Computed values

At the PBE0-D3(BJ) level, gaseous BH3(NH3) shows a central-atom-to-ligand B-H distance of 1.212 angstrom, a central-atom-to-ligand B-N distance of 1.637 angstrom, an IAO partial charge of the central B atom of -0.40 e and a q_Bader(B), central atom of 1.84 e.
At the ωB97X-D3(BJ) level, gaseous BHCl⁻ (singlet, anion of: chlorohydridoboron) shows a distance between B and H of 1.240 angstrom, a distance between B and Cl of 1.916 angstrom and a bond angle ∠(Cl–B–H) of 99 deg.
At the PBE0-D3(BJ) level, gaseous BHCl2 shows a central-atom-to-ligand B-H distance of 1.186 angstrom, a central-atom-to-ligand B-Cl distance of 1.734 angstrom, an IAO partial charge of the central B atom of 0.07 e and a q_Bader(B), central atom of 2.01 e.